First-principles data

With r2SCAN, we obtain for Mg6HfS8 (Fm-3m) (at 300 K) a frequency at which the normalised accumulated lattice thermal conductivity for 100 nm crystallites reaches 50% of 117 cm⁻¹ and a frequency at which the normalised accumulated lattice thermal conductivity for 100 nm crystallites reaches 90% of 253 cm⁻¹.
With r2SCAN, we obtain for strontianite (strontium carbonate) (at 300 K) a frequency at which the normalised accumulated lattice thermal conductivity for 100 nm crystallites reaches 50% of 80 cm⁻¹ and a frequency at which the normalised accumulated lattice thermal conductivity for 100 nm crystallites reaches 90% of 183 cm⁻¹.